Calculated properties

Ti2OsO6 (P2_1/c) by r2SCAN+U -> heat of formation -2.56 eV per atom
Ru2CuSn (Fm-3m) by r²SCAN -> heat of formation 0.14 eV per atom